First-principles data

When the gas-phase reaction Hf(CH3O)(MeCp)2(CH3) + cyclo[NHSiH2NHSiH2] → Hf(cyclo[NSiH2NHSiH2])(CH3O)(MeCp)(CH3) + MeCpH (second reactant: a molecular model of a silazane ring of two Si; surface modeled: silicon nitride; MeCpH: 1-methylcyclopentadiene) is calculated with transition-state theory with Eckart tunneling on ωB97M-V//ωB97X-D3(BJ) (remark: not checked against measurements; a structure keeps a stray imaginary mode), the log10 of the bimolecular rate constant in cm³/(molecule·s) at 100 °C (high-pressure limit) is -30.8, the log10 of the bimolecular rate constant in cm³/(molecule·s) at 200 °C (high-pressure limit) is -27.7, the log10 of the bimolecular rate constant in cm³/(molecule·s) at 300 °C (high-pressure limit) is -25.6 and the log10 of the bimolecular rate constant in cm³/(molecule·s) at 400 °C (high-pressure limit) is -24.1. When the gas-phase reaction MoOCl4 + B(OH)(OSiH3)2 → MoO(OB(OSiH3)2)Cl3 + HCl (second reactant: a molecular model of boron's hydroxyl; surface modeled: silica) is calculated with transition-state theory with Eckart tunneling on PW6B95-D3(BJ)//ωB97X-D3(BJ) (remark: not checked against measurements), the log10 of the bimolecular rate constant in cm³/(molecule·s) at 100 °C (high-pressure limit) is -19.5, the log10 of the bimolecular rate constant in cm³/(molecule·s) at 200 °C (high-pressure limit) is -18.7, the log10 of the bimolecular rate constant in cm³/(molecule·s) at 300 °C (high-pressure limit) is -18.1 and the log10 of the bimolecular rate constant in cm³/(molecule·s) at 400 °C (high-pressure limit) is -17.7. When the gas-phase addition pathway from MoO₂Cl₂ + BH₃ to MoH(O)(BH₂O)Cl₂ is calculated with transition-state theory with Eckart tunneling on CCSD(T)//ωB97X-D3(BJ) (remark: not checked against measurements; in ωB97M-V at 300 °C it's limited by collisions, so only an upper bound; overstated, as the saddle lies below the reactants; may be far slower at low pressure; its basis overbinds saddles with such heavy atoms, so the barrier is probably too low), the log10 of the bimolecular rate constant in cm³/(molecule·s) at 100 °C (high-pressure limit) is -9.2, the log10 of the bimolecular rate constant in cm³/(molecule·s) at 200 °C (high-pressure limit) is -9.5, the log10 of the bimolecular rate constant in cm³/(molecule·s) at 300 °C (high-pressure limit) is -9.9 and the log10 of the bimolecular rate constant in cm³/(molecule·s) at 400 °C (high-pressure limit) is -10.3. We ran transition-state theory with Eckart tunneling on PBE0-D3(BJ)//ωB97X-D3(BJ) on the gas-phase proton-transfer reaction SiH(CH₃)₃ + HI → SiHI(CH₃)₂ + CH₄ (remark: the same calculation in ωB97M-V missed its lab check on rates) and found that its log10 of the bimolecular rate constant in cm³/(molecule·s) at 100 °C (high-pressure limit) is -30.2, its log10 of the bimolecular rate constant in cm³/(molecule·s) at 200 °C (high-pressure limit) is -26.6, its log10 of the bimolecular rate constant in cm³/(molecule·s) at 300 °C (high-pressure limit) is -24.2 and its log10 of the bimolecular rate constant in cm³/(molecule·s) at 400 °C (high-pressure limit) is -22.5. When the TaI₄ + CH₃I abstraction channel of the gas-phase TaI₅ + CH₃ reaction is calculated with transition-state theory with Eckart tunneling on r2SCAN-D4//ωB97X-D3(BJ) (remark: not checked against measurements; strong spin-orbit coupling is left out), the log10 of the bimolecular rate constant in cm³/(molecule·s) at 100 °C (high-pressure limit) is -12.6, the log10 of the bimolecular rate constant in cm³/(molecule·s) at 200 °C (high-pressure limit) is -12.5, the log10 of the bimolecular rate constant in cm³/(molecule·s) at 300 °C (high-pressure limit) is -12.5 and the log10 of the bimolecular rate constant in cm³/(molecule·s) at 400 °C (high-pressure limit) is -12.4. When the O-transfer channel of the gas-phase Co(CO)₂(NO) + N₂O reaction leading to CoO(CO)₂(NO) + N₂ is calculated with transition-state theory with Eckart tunneling on r2SCAN-D4//ωB97X-D3(BJ) (remark: the same calculation in ωB97M-V missed its lab check on rates; spin-contaminated; a lower saddle may exist; one step's saddle wasn't found in DFT; needs a change of spin, so may be far slower), the log₁₀ k∞ at 100 °C (triplet PES, k∞ in cm³ molec⁻¹ s⁻¹) is -29.7, the log₁₀ k∞ at 200 °C (triplet PES, k∞ in cm³ molec⁻¹ s⁻¹) is -26.1, the log₁₀ k∞ at 300 °C (triplet PES, k∞ in cm³ molec⁻¹ s⁻¹) is -23.7 and the log₁₀ k∞ at 400 °C (triplet PES, k∞ in cm³ molec⁻¹ s⁻¹) is -21.9. When gas-phase HI activation by RhH(CO)₃ through oxidative addition to yield RhH₂I(CO)₃ is calculated with transition-state theory with Eckart tunneling on ωB97M-V//ωB97X-D3(BJ) (remark: this method missed its lab check on rates; part of the path wasn't followed, so the barrier may be higher; overstated, as the saddle lies below the reactants; may be far slower at low pressure), the log10 of the bimolecular rate constant in cm³/(molecule·s) at 100 °C (high-pressure limit) is -11.9, the log10 of the bimolecular rate constant in cm³/(molecule·s) at 200 °C (high-pressure limit) is -12.2, the log10 of the bimolecular rate constant in cm³/(molecule·s) at 300 °C (high-pressure limit) is -12.4 and the log10 of the bimolecular rate constant in cm³/(molecule·s) at 400 °C (high-pressure limit) is -12.5. When gas-phase H₂O activation by Ir(CH₂CHCH₂)(CO)₃ through oxidative addition to yield IrH(CH₂CHCH₂)(OH)(CO)₃ is calculated with transition-state theory with Eckart tunneling on ωB97M-V//ωB97X-D3(BJ) (remark: this method missed its lab check on rates; may be far slower at low pressure), the log10 of the bimolecular rate constant in cm³/(molecule·s) at 100 °C (high-pressure limit) is -39.1, the log10 of the bimolecular rate constant in cm³/(molecule·s) at 200 °C (high-pressure limit) is -33.7, the log10 of the bimolecular rate constant in cm³/(molecule·s) at 300 °C (high-pressure limit) is -30.1 and the log10 of the bimolecular rate constant in cm³/(molecule·s) at 400 °C (high-pressure limit) is -27.6. When the gas-phase reaction CH3CH2OH + Si(OCH3)(OSiH3)3 → Si(OH)(OSiH3)3 + CH3CH2OCH3 (second reactant: a molecular model of a methoxy group; surface modeled: silica) is calculated with transition-state theory with Eckart tunneling on PW6B95-D3(BJ)//ωB97X-D3(BJ) (remark: not checked against measurements), the log10 of the bimolecular rate constant in cm³/(molecule·s) at 100 °C (high-pressure limit) is -53.3, the log10 of the bimolecular rate constant in cm³/(molecule·s) at 200 °C (high-pressure limit) is -45.3, the log10 of the bimolecular rate constant in cm³/(molecule·s) at 300 °C (high-pressure limit) is -40.1 and the log10 of the bimolecular rate constant in cm³/(molecule·s) at 400 °C (high-pressure limit) is -36.3. We ran transition-state theory with Eckart tunneling on PW6B95-D3(BJ)//ωB97X-D3(BJ) on the gas-phase reaction MoF6 + Si(CH3)(OSiH3)3 → Mo(CH3)F5 + SiF(OSiH3)3 (second reactant: a molecular model of a methyl; surface modeled: a low-k organosilicate) (remark: not checked against measurements) and found that its log10 of the bimolecular rate constant in cm³/(molecule·s) at 100 °C (high-pressure limit) is -42.2, its log10 of the bimolecular rate constant in cm³/(molecule·s) at 200 °C (high-pressure limit) is -36.7, its log10 of the bimolecular rate constant in cm³/(molecule·s) at 300 °C (high-pressure limit) is -33.1 and its log10 of the bimolecular rate constant in cm³/(molecule·s) at 400 °C (high-pressure limit) is -30.5. When the formation of Nb(CH₃O)₄(HCHO) and H₂ from Nb(CH₃O)₅ and a free H atom via gas-phase abstraction is calculated with transition-state theory with Eckart tunneling on ωB97M-V//ωB97X-D3(BJ) (remark: not checked against measurements), the log10 of the bimolecular rate constant in cm³/(molecule·s) at 100 °C (high-pressure limit) is -14.0, the log10 of the bimolecular rate constant in cm³/(molecule·s) at 200 °C (high-pressure limit) is -13.4, the log10 of the bimolecular rate constant in cm³/(molecule·s) at 300 °C (high-pressure limit) is -13.0 and the log10 of the bimolecular rate constant in cm³/(molecule·s) at 400 °C (high-pressure limit) is -12.6. We ran transition-state theory with Eckart tunneling on PW6B95-D3(BJ)//ωB97X-D3(BJ) on gas-phase NH₃ activation by Rh(CH₂CHCH₂)(CO)₂ through oxidative addition to yield RhH(CH₂CHCH₂)(NH₂)(CO)₂ (remark: the same calculation in ωB97M-V missed its lab check on rates; may be far slower at low pressure) and found that its log10 of the bimolecular rate constant in cm³/(molecule·s) at 100 °C (high-pressure limit) is -38.7, its log10 of the bimolecular rate constant in cm³/(molecule·s) at 200 °C (high-pressure limit) is -33.4, its log10 of the bimolecular rate constant in cm³/(molecule·s) at 300 °C (high-pressure limit) is -29.9 and its log10 of the bimolecular rate constant in cm³/(molecule·s) at 400 °C (high-pressure limit) is -27.4. When the gas-phase proton-transfer reaction HfI₄ + N₂H₄ → Hf(NH₂NH)I₃ + HI is calculated with transition-state theory with Eckart tunneling on PW6B95-D3(BJ)//ωB97X-D3(BJ) (remark: the same calculation in ωB97M-V missed its lab check on rates), the log10 of the bimolecular rate constant in cm³/(molecule·s) at 100 °C (high-pressure limit) is -13.9, the log10 of the bimolecular rate constant in cm³/(molecule·s) at 200 °C (high-pressure limit) is -13.8, the log10 of the bimolecular rate constant in cm³/(molecule·s) at 300 °C (high-pressure limit) is -13.8 and the log10 of the bimolecular rate constant in cm³/(molecule·s) at 400 °C (high-pressure limit) is -13.7. When the ligand-exchange pathway from NbCl₅ + Al(CH₃)₃ to Nb(CH₃)Cl₄ + Al(CH₃)₂Cl in the gas phase is calculated with transition-state theory with Eckart tunneling on PW6B95-D3(BJ)//ωB97X-D3(BJ) (remark: not checked against measurements; in ωB97M-V at 300 °C it's limited by collisions, so only an upper bound; overstated, as the saddle lies below the reactants), the log10 of the bimolecular rate constant in cm³/(molecule·s) at 100 °C (high-pressure limit) is -9.5, the log10 of the bimolecular rate constant in cm³/(molecule·s) at 200 °C (high-pressure limit) is -9.5, the log10 of the bimolecular rate constant in cm³/(molecule·s) at 300 °C (high-pressure limit) is -9.7 and the log10 of the bimolecular rate constant in cm³/(molecule·s) at 400 °C (high-pressure limit) is -10.2. We ran transition-state theory with Eckart tunneling on r2SCAN-D4//ωB97X-D3(BJ) on the gas-phase reaction CoCp2 + Si(NH2)4 → Co(NHSi(NH2)3)Cp + CpH (second reactant: a molecular model of an amino group; surface modeled: silicon nitride) (remark: not checked against measurements; another of the model's groups binds in the highest saddle, which may lie too low; needs a change of spin, so may be far slower) and found that its log10 k at 100 °C (quartet path, high-pressure limit, k in cm³ molecule⁻¹ s⁻¹) is -30.6, its log10 k at 200 °C (quartet path, high-pressure limit, k in cm³ molecule⁻¹ s⁻¹) is -27.1, its log10 k at 300 °C (quartet path, high-pressure limit, k in cm³ molecule⁻¹ s⁻¹) is -24.8 and its log10 k at 400 °C (quartet path, high-pressure limit, k in cm³ molecule⁻¹ s⁻¹) is -23.2. When the gas-phase oxidative addition Ir(MeCp) + H2O → IrH(MeCp)(OH) is calculated with transition-state theory with Eckart tunneling on CCSD(T)//ωB97X-D3(BJ) (remark: the same calculation in ωB97M-V missed its lab check on rates; needs a change of spin, so may be far slower; overstated, as the saddle lies below the reactants; may be far slower at low pressure; strong spin-orbit coupling is left out; its basis overbinds saddles with such heavy atoms, so the barrier is probably too low), the log10 of the HPL rate coefficient (cm³ molecule⁻¹ s⁻¹) on the singlet PES at 100 °C is -9.3, the log10 of the HPL rate coefficient (cm³ molecule⁻¹ s⁻¹) on the singlet PES at 200 °C is -9.2, the log10 of the HPL rate coefficient (cm³ molecule⁻¹ s⁻¹) on the singlet PES at 300 °C is -9.2 and the log10 of the HPL rate coefficient (cm³ molecule⁻¹ s⁻¹) on the singlet PES at 400 °C is -9.3. We ran transition-state theory with Eckart tunneling on PBE0-D3(BJ)//ωB97X-D3(BJ) on the gas-phase ligand exchange TaCl5 + Si2H6 → TaHCl4 + SiH3SiH2Cl (remark: not checked against measurements) and found that its log10 of the bimolecular rate constant in cm³/(molecule·s) at 100 °C (high-pressure limit) is -24.1, its log10 of the bimolecular rate constant in cm³/(molecule·s) at 200 °C (high-pressure limit) is -22.0, its log10 of the bimolecular rate constant in cm³/(molecule·s) at 300 °C (high-pressure limit) is -20.6 and its log10 of the bimolecular rate constant in cm³/(molecule·s) at 400 °C (high-pressure limit) is -19.6. We ran transition-state theory with Eckart tunneling on CCSD(T)//ωB97X-D3(BJ) on the ligand-exchange pathway from TiI₄ + SiH₂Cl₂ to TiHI₃ + SiHCl₂I in the gas phase (remark: not checked against measurements; its basis overbinds saddles with such heavy atoms, so the barrier is probably too low) and found that its log10 of the bimolecular rate constant in cm³/(molecule·s) at 100 °C (high-pressure limit) is -30.3, its log10 of the bimolecular rate constant in cm³/(molecule·s) at 200 °C (high-pressure limit) is -27.0, its log10 of the bimolecular rate constant in cm³/(molecule·s) at 300 °C (high-pressure limit) is -24.8 and its log10 of the bimolecular rate constant in cm³/(molecule·s) at 400 °C (high-pressure limit) is -23.3. When the gas-phase protolysis ScCp3 + HI → ScCp2I + CpH is calculated with transition-state theory with Eckart tunneling on r2SCAN-D4//ωB97X-D3(BJ) (remark: the same calculation in ωB97M-V missed its lab check on rates), the log10 of the bimolecular rate constant in cm³/(molecule·s) at 100 °C (high-pressure limit) is -13.3, the log10 of the bimolecular rate constant in cm³/(molecule·s) at 200 °C (high-pressure limit) is -13.3, the log10 of the bimolecular rate constant in cm³/(molecule·s) at 300 °C (high-pressure limit) is -13.3 and the log10 of the bimolecular rate constant in cm³/(molecule·s) at 400 °C (high-pressure limit) is -13.2. When the gas-phase oxidative addition MoCp2 + H2 → MoH2Cp2 is calculated with transition-state theory with Eckart tunneling on PBE0-D3(BJ)//ωB97X-D3(BJ) (remark: the same calculation in ωB97M-V missed its lab check on rates; needs a change of spin, so may be far slower; may be far slower at low pressure; a path in another spin may be far faster), the log₁₀ k∞ at 100 °C (triplet PES, k∞ in cm³ molec⁻¹ s⁻¹) is -22.2, the log₁₀ k∞ at 200 °C (triplet PES, k∞ in cm³ molec⁻¹ s⁻¹) is -19.8, the log₁₀ k∞ at 300 °C (triplet PES, k∞ in cm³ molec⁻¹ s⁻¹) is -18.2 and the log₁₀ k∞ at 400 °C (triplet PES, k∞ in cm³ molec⁻¹ s⁻¹) is -17.1. We ran transition-state theory with Eckart tunneling on CCSD(T)//ωB97X-D3(BJ) on the gas-phase abstraction Si2H6 + H → SiH3SiH2 + H2 (remark: this method's rates of abstraction were about tenfold off measurements) and found that its log10 of the bimolecular rate constant in cm³/(molecule·s) at 100 °C (high-pressure limit) is -11.7, its log10 of the bimolecular rate constant in cm³/(molecule·s) at 200 °C (high-pressure limit) is -11.3, its log10 of the bimolecular rate constant in cm³/(molecule·s) at 300 °C (high-pressure limit) is -10.9 and its log10 of the bimolecular rate constant in cm³/(molecule·s) at 400 °C (high-pressure limit) is -10.7. When the gas-phase reaction Si(CH3)3(N(CH3)2) + SiCl(OSiH3)3 → SiCl(CH3)3 + Si(OSiH3)3(N(CH3)2) (second reactant: a molecular model of a chloride; surface modeled: silica) is calculated with transition-state theory with Eckart tunneling on r2SCAN-D4//ωB97X-D3(BJ) (remark: not checked against measurements; part of the path wasn't followed, so the barrier may be higher), the log10 of the bimolecular rate constant in cm³/(molecule·s) at 100 °C (high-pressure limit) is -33.9, the log10 of the bimolecular rate constant in cm³/(molecule·s) at 200 °C (high-pressure limit) is -30.7, the log10 of the bimolecular rate constant in cm³/(molecule·s) at 300 °C (high-pressure limit) is -28.6 and the log10 of the bimolecular rate constant in cm³/(molecule·s) at 400 °C (high-pressure limit) is -27.1. When gas-phase NH₃ activation by RuCl₂(CO)₂ through oxidative addition to yield RuH(NH₂)Cl₂(CO)₂ is calculated with transition-state theory with Eckart tunneling on PW6B95-D3(BJ)//ωB97X-D3(BJ) (remark: the same calculation in ωB97M-V missed its lab check on rates; may be far slower at low pressure; the pair may be trapped as a complex), the log10 of the bimolecular rate constant in cm³/(molecule·s) at 100 °C (high-pressure limit) is -26.4, the log10 of the bimolecular rate constant in cm³/(molecule·s) at 200 °C (high-pressure limit) is -23.7, the log10 of the bimolecular rate constant in cm³/(molecule·s) at 300 °C (high-pressure limit) is -21.9 and the log10 of the bimolecular rate constant in cm³/(molecule·s) at 400 °C (high-pressure limit) is -20.6. When the gas-phase oxidative addition Ir(MeCp) + CH4 → IrH(MeCp)(CH3) is calculated with transition-state theory with Eckart tunneling on PBE0-D3(BJ)//ωB97X-D3(BJ) (remark: the same calculation in ωB97M-V missed its lab check on rates; a lower saddle may exist; one step's saddle wasn't found in DFT; needs a change of spin, so may be far slower; overstated, as the saddle lies below the reactants; may be far slower at low pressure; strong spin-orbit coupling is left out), the log10 of the HPL rate coefficient (cm³ molecule⁻¹ s⁻¹) on the singlet PES at 100 °C is -9.3, the log10 of the HPL rate coefficient (cm³ molecule⁻¹ s⁻¹) on the singlet PES at 200 °C is -9.4, the log10 of the HPL rate coefficient (cm³ molecule⁻¹ s⁻¹) on the singlet PES at 300 °C is -9.7 and the log10 of the HPL rate coefficient (cm³ molecule⁻¹ s⁻¹) on the singlet PES at 400 °C is -10.1. We ran transition-state theory with Eckart tunneling on ωB97M-V//ωB97X-D3(BJ) on gas-phase NH₃ activation by Mo(C₆H₆)(CO)₂ through oxidative addition to yield MoH(C₆H₆)(NH₂)(CO)₂ (remark: this method missed its lab check on rates; may be far slower at low pressure; the pair may be trapped as a complex) and found that its log10 of the bimolecular rate constant in cm³/(molecule·s) at 100 °C (high-pressure limit) is -19.8, its log10 of the bimolecular rate constant in cm³/(molecule·s) at 200 °C (high-pressure limit) is -18.4, its log10 of the bimolecular rate constant in cm³/(molecule·s) at 300 °C (high-pressure limit) is -17.5 and its log10 of the bimolecular rate constant in cm³/(molecule·s) at 400 °C (high-pressure limit) is -16.7. We ran transition-state theory with Eckart tunneling on CCSD(T)//ωB97X-D3(BJ) on the ligand-exchange pathway from CuCl + SiH₂I₂ to CuI + SiH₂ClI in the gas phase (remark: not checked against measurements; overstated, as the saddle lies below the reactants; its basis overbinds saddles with such heavy atoms, so the barrier is probably too low) and found that its log10 of the bimolecular rate constant in cm³/(molecule·s) at 100 °C (high-pressure limit) is -9.6, its log10 of the bimolecular rate constant in cm³/(molecule·s) at 200 °C (high-pressure limit) is -9.6, its log10 of the bimolecular rate constant in cm³/(molecule·s) at 300 °C (high-pressure limit) is -9.6 and its log10 of the bimolecular rate constant in cm³/(molecule·s) at 400 °C (high-pressure limit) is -9.9. When the ligand-exchange pathway from WF₆ + AlCl₃ to WClF₅ + AlCl₂F in the gas phase is calculated with transition-state theory with Eckart tunneling on ωB97M-V//ωB97X-D3(BJ) (remark: not checked against measurements; a lower saddle may exist), the log10 of the bimolecular rate constant in cm³/(molecule·s) at 100 °C (high-pressure limit) is -20.4, the log10 of the bimolecular rate constant in cm³/(molecule·s) at 200 °C (high-pressure limit) is -19.3, the log10 of the bimolecular rate constant in cm³/(molecule·s) at 300 °C (high-pressure limit) is -18.5 and the log10 of the bimolecular rate constant in cm³/(molecule·s) at 400 °C (high-pressure limit) is -17.9. When the gas-phase oxidative addition Ru(chd)(CO)2 + H2 → RuH2(chd)(CO)2 (chd: 1,3-cyclohexadiene) is calculated with transition-state theory with Eckart tunneling on r2SCAN-D4//ωB97X-D3(BJ) (remark: the same calculation in ωB97M-V missed its lab check on rates; in ωB97M-V at 300 °C it's limited by collisions, so only an upper bound; a lower saddle may exist; overstated, as the saddle lies below the reactants; may be far slower at low pressure), the log10 of the bimolecular rate constant in cm³/(molecule·s) at 100 °C (high-pressure limit) is -8.8, the log10 of the bimolecular rate constant in cm³/(molecule·s) at 200 °C (high-pressure limit) is -8.8, the log10 of the bimolecular rate constant in cm³/(molecule·s) at 300 °C (high-pressure limit) is -9.0 and the log10 of the bimolecular rate constant in cm³/(molecule·s) at 400 °C (high-pressure limit) is -9.3. We ran transition-state theory with Eckart tunneling on PBE0-D3(BJ)//ωB97X-D3(BJ) on the gas-phase protolysis Rh(Me-amd)(CO)2 + CH3OH → Rh(CH3O)(CO)2 + HMe-amd (HMe-amd: N,N'-dimethylacetamidine, Me-amd: N,N'-dimethylacetamidinate) (remark: the same calculation in ωB97M-V missed its lab check on rates; in ωB97M-V at 300 °C it's limited by the products' separation, so only an upper bound) and found that its log10 of the bimolecular rate constant in cm³/(molecule·s) at 100 °C (high-pressure limit) is -24.8, its log10 of the bimolecular rate constant in cm³/(molecule·s) at 200 °C (high-pressure limit) is -21.1, its log10 of the bimolecular rate constant in cm³/(molecule·s) at 300 °C (high-pressure limit) is -18.6 and its log10 of the bimolecular rate constant in cm³/(molecule·s) at 400 °C (high-pressure limit) is -17.1. When the gas-phase reaction Al(CH3)3 + Si(OCH3)(OSiH3)3 → Al(CH3O)(CH3)2 + Si(CH3)(OSiH3)3 (second reactant: a molecular model of a methoxy group; surface modeled: silica) is calculated with transition-state theory with Eckart tunneling on PW6B95-D3(BJ)//ωB97X-D3(BJ) (remark: not checked against measurements), the log10 of the bimolecular rate constant in cm³/(molecule·s) at 100 °C (high-pressure limit) is -19.9, the log10 of the bimolecular rate constant in cm³/(molecule·s) at 200 °C (high-pressure limit) is -19.2, the log10 of the bimolecular rate constant in cm³/(molecule·s) at 300 °C (high-pressure limit) is -18.8 and the log10 of the bimolecular rate constant in cm³/(molecule·s) at 400 °C (high-pressure limit) is -18.4. When the gas-phase abstraction Rh(C2H4)2(acac) + H → Rh(CH3C(O)CHC(CH2)O)(C2H4)2 + H2 (acac: acetylacetonate) is calculated with transition-state theory with Eckart tunneling on r2SCAN-D4//ωB97X-D3(BJ) (remark: not checked against measurements), the log10 of the bimolecular rate constant in cm³/(molecule·s) at 100 °C (high-pressure limit) is -10.6, the log10 of the bimolecular rate constant in cm³/(molecule·s) at 200 °C (high-pressure limit) is -10.5, the log10 of the bimolecular rate constant in cm³/(molecule·s) at 300 °C (high-pressure limit) is -10.5 and the log10 of the bimolecular rate constant in cm³/(molecule·s) at 400 °C (high-pressure limit) is -10.4. When the gas-phase oxidative addition Rh(C2H4)2(acac) + H2O → RhH(C2H4)2(acac)(OH) (acac: acetylacetonate) is calculated with transition-state theory with Eckart tunneling on ωB97M-V//ωB97X-D3(BJ) (remark: this method missed its lab check on rates; may be far slower at low pressure), the log10 of the bimolecular rate constant in cm³/(molecule·s) at 100 °C (high-pressure limit) is -35.5, the log10 of the bimolecular rate constant in cm³/(molecule·s) at 200 °C (high-pressure limit) is -30.9, the log10 of the bimolecular rate constant in cm³/(molecule·s) at 300 °C (high-pressure limit) is -27.8 and the log10 of the bimolecular rate constant in cm³/(molecule·s) at 400 °C (high-pressure limit) is -25.6.